DFT results

Sr-Au-In compound Sr12Au6In in Im-3 by r²SCAN => imaginary part of the interband dielectric function at 0.5 eV 69, imaginary part of the interband dielectric function at 0.75 eV 40, imaginary part of the interband dielectric function at 1 eV 33, imaginary part of the interband dielectric function at 1.25 eV 15, imaginary part of the interband dielectric function at 1.5 eV 13, imaginary part of the interband dielectric function at 2 eV 12
AsP in C2/m by r2SCAN+rVV10 => imaginary part of the interband dielectric function at 3 eV 5.6, imaginary part of the interband dielectric function at 5 eV 13
TaFeP in Pnma by r²SCAN => imaginary part of the interband dielectric function at 0.5 eV 32, imaginary part of the interband dielectric function at 0.75 eV 18, imaginary part of the interband dielectric function at 1 eV 31, imaginary part of the interband dielectric function at 1.25 eV 35, imaginary part of the interband dielectric function at 1.5 eV 40, imaginary part of the interband dielectric function at 2 eV 30
AgTa4S8 (silver tantalum sulfide) in P63/mmc by r²SCAN => imaginary part of the interband dielectric function at 3 eV 6.1, imaginary part of the interband dielectric function at 5 eV 9.5